Calculated properties

| crystal | case | theory | product Si-Cl bond length (new bond) [Å] | product O-H bond length (new bond) [Å] |
|---|---|---|---|---|
| Cl-Si(100) surface (2×1, 1 Cl on each dimer atom) | etch step (*O)(*Si)(*SiCl)SiCl + HCl(g) → (*Si)(*SiCl)SiCl2···*OH (HCl adding across the Si-O back bond; O inserted in one of its back bonds), 1.18 nm² cell | r2SCAN+rVV10 | 2.26 | 0.99 |